Simulation summary

## 4H-SiC(0001), with one OH on each top Si atom, reaction O-H* + SiMe3(NMe2) → O-SiMe3* + HNMe2 (first ligand exchange), surface supercell of 0.98 nm²
ωB97M-V//r²SCAN+rVV10 with a CCSD(T) cluster correction results
remark: not checked against measurements; on the hexagonally stacked one of this polytype's two terraces
adsorption energy before reaction (negative if bound): -0.66 eV
reaction energy (from the separated reactants to the separated products): -0.52 eV
reaction energy (from the separated reactants to the adsorbed products, before desorption): -1.14 eV
desorption energy of the gaseous product: 0.62 eV